formula	symmetry	system	theory	remark	Em (Cu_i, lowest-barrier path, HSE06) [eV]
rhombohedral BiAlO3	R3c	ion: Cu, by: interstitial, directions: 1	HSE06 (on a learned potential's structures, which DFT didn't relax again where its forces were small, with any size correction from that potential's own relaxations, and in HSE06's lattice)	-	1.349
rhombohedral manganese zirconium oxide MnZrO₃	R3c, #161	-	HSE06 (on a learned potential's structures, which DFT didn't relax again where its forces were small, with any size correction from that potential's own relaxations, and in HSE06's lattice)	-	0.234
V2Si4O11	P-1	-	a search for hops corrected in HSE06 (with a learned potential, which alone relaxed some or all structures)	-	1.469
cubic barium niobium oxide Ba₃Nb₄O₁₂	Im-3m, #229	-	a search for hops corrected in HSE06 (with a learned potential, which alone relaxed some or all structures)	-	4.025
tetragonal magnesium indium gallium oxide MgInGaO₄	P4₁22, #91	ion: Cu, by: interstitial, directions: 1	HSE06 (on a learned potential's structures, which DFT didn't relax again where its forces were small, with any size correction from that potential's own relaxations, and in HSE06's lattice)	-	0.476
brownmillerite-type dicalcium aluminate	-	ion: Cu, by: interstitial, directions: 1	a search for hops corrected in HSE06 (with a learned potential, which alone relaxed some or all structures)	here with no correction for the supercell's size	0.46
trigonal zinc manganese niobium oxide Zn₂Mn₂Nb₂O₉	P-3c1, #165	-	HSE06 (on a learned potential's structures, which DFT didn't relax again where its forces were small, with any size correction from that potential's own relaxations, and in HSE06's lattice)	-	0.345
Ba3Hf2O7	I4/mmm	ion: Cu, by: interstitial, directions: 1	HSE06 (on a learned potential's structures, which DFT didn't relax again where its forces were small, with any size correction from that potential's own relaxations, and in HSE06's lattice)	-	0.467
rhombohedral NiGeO₃	R-3, #148	ion: Cu, by: interstitial, directions: 1	HSE06 (on a learned potential's structures, which DFT didn't relax again where its forces were small, with any size correction from that potential's own relaxations, and in HSE06's lattice)	-	1.383
H-type lanthanum disilicate	P-1, #2	-	a search for hops corrected in HSE06 (with a learned potential, which alone relaxed some or all structures)	-	0.753
α-magnesium orthogermanate	-	ion: Cu, by: interstitial, directions: 1	HSE06 (on a learned potential's structures, which DFT didn't relax again where its forces were small, with any size correction from that potential's own relaxations, and in HSE06's lattice)	-	1.103
Gd2SiO5	P21/c	-	a search for hops corrected in HSE06 (with a learned potential, which alone relaxed some or all structures)	-	0.818
cubic Nd₂Sn₂O₇ (neodymium stannate)	Fd-3m, #227	-	a search for hops corrected in HSE06 (with a learned potential, which alone relaxed some or all structures)	-	1.62
tetragonal TaBO₄ (tantalum borate)	I4₁/amd, #141	-	a search for hops corrected in HSE06 (with a learned potential, which alone relaxed some or all structures)	-	0.103
orthorhombic yttrium titanium oxide Y₂Ti₃O₉	Pnma, #62	ion: Cu, by: interstitial, directions: 1	a search for hops corrected in HSE06 (with a learned potential, which alone relaxed some or all structures)	-	0.416
orthorhombic YCrGeO₅	Pbam, #55	-	HSE06 (on a learned potential's structures, which DFT didn't relax again where its forces were small, with any size correction from that potential's own relaxations, and in HSE06's lattice)	-	1.154
tetragonal YIn(AsO₄)₂	I-4m2, #119	-	a search for hops corrected in HSE06 (with a learned potential, which alone relaxed some or all structures)	-	0.24
cubic titanium vanadium oxide TiV₂O₄	Fd-3m, #227	ion: Cu, by: interstitial, directions: 1	a search for hops corrected in HSE06 (with a learned potential, which alone relaxed some or all structures)	-	0.11
tetragonal sodium tantalum nitride NaTaN₂	I-42d, #122	ion: Cu, by: interstitial, directions: 1	a search for hops corrected in HSE06 (with a learned potential, which alone relaxed some or all structures)	here with no correction for the supercell's size	0.663
orthorhombic zinc scandium gallium oxide ZnScGaO₄	Imma, #74	ion: Cu, by: interstitial, directions: 1	HSE06 (on a learned potential's structures, which DFT didn't relax again where its forces were small, with any size correction from that potential's own relaxations, and in HSE06's lattice)	here with no correction for the supercell's size	0.367
Mn2Sc2O7	Fd-3m	-	HSE06 (on a learned potential's structures, which DFT didn't relax again where its forces were small, with any size correction from that potential's own relaxations, and in HSE06's lattice)	-	1.795
MgMnO3	R-3	-	a search for hops corrected in HSE06 (with a learned potential, which alone relaxed some or all structures)	-	2.371
t-lanthanum vanadate	-	-	a search for hops corrected in HSE06 (with a learned potential, which alone relaxed some or all structures)	-	0.086
monoclinic Ca₃MgSi₂O₈ (tricalcium magnesium disilicate)	P2₁/c, #14	-	a search for hops corrected in HSE06 (with a learned potential, which alone relaxed some or all structures)	-	0.251
rhombohedral zinc indium oxide Zn₂In₂O₅	R3m, #160	-	HSE06 (on a learned potential's structures, which DFT didn't relax again where its forces were small, with any size correction from that potential's own relaxations, and in HSE06's lattice)	-	0.492
tetragonal Cd₃SiO₅ (tricadmium silicate)	P4/nmm, #129	-	a search for hops corrected in HSE06 (with a learned potential, which alone relaxed some or all structures)	-	0.51
monoclinic lithium zinc tin oxide Li₂ZnSnO₄	P2/m, #10	-	HSE06 (on a learned potential's structures, which DFT didn't relax again where its forces were small, with any size correction from that potential's own relaxations, and in HSE06's lattice)	-	0.925
trigonal RbK₂ScV₂O₈	P-3m1, #164	-	a search for hops corrected in HSE06 (with a learned potential, which alone relaxed some or all structures)	-	0.598
kotoite-type manganese orthoborate	-	ion: Cu, by: interstitial, directions: 1	a search for hops corrected in HSE06 (with a learned potential, which alone relaxed some or all structures)	-	0.825
orthorhombic Ca₂Fe₂O₅ (dicalcium ferrite)	Ima2, #46	-	HSE06 (on a learned potential's structures, which DFT didn't relax again where its forces were small, with any size correction from that potential's own relaxations, and in HSE06's lattice)	-	0.369
rhombohedral barium tantalum oxide Ba₃Ta₂O₈	R-3m, #166	-	a search for hops corrected in HSE06 (with a learned potential, which alone relaxed some or all structures)	-	0.391
cubic strontium lanthanum oxide SrLa₂O₄	Fd-3m, #227	-	HSE06 (on a learned potential's structures, which DFT didn't relax again where its forces were small, with any size correction from that potential's own relaxations, and in HSE06's lattice)	-	0.38